[HISS + transition-state theory with r²SCAN prefactors] interstitial H in amorphous In-W-Zn oxide (In:W:Zn = 3:1:2), 155-atom sample no. 4 (remark: a learned potential made the glass; the activation energy is too high, to judge by measurements on In-Ga-Zn oxides): lg(D / cm² s⁻¹) at 100 °C, Fermi level at E_C, with trapping at charge -1 = -23.6, lg(D / cm² s⁻¹) at 200 °C, Fermi level at E_C, with trapping at charge -1 = -19.1, lg(D / cm² s⁻¹) at 300 °C, Fermi level at E_C, with trapping at charge -1 = -16.2, lg(D / cm² s⁻¹) at 400 °C, Fermi level at E_C, with trapping at charge -1 = -14.1